First-principles data

Q: What does r²SCAN+rVV10 give for Al(NMe2)3 adsorbed on bare monoclinic HfO2(-111) (undissociated, 0.76 molecules/nm²)?
A: The shortest interfacial N-Hf bond, adsorbate N to substrate Hf is 2.32 Å, the shortest interfacial Al-O bond, adsorbate Al to substrate O is 1.77 Å, the largest change in aluminum-nitrogen bond length on adsorption is 0.175 Å and the largest change in carbon-nitrogen bond length on adsorption is 0.036 Å.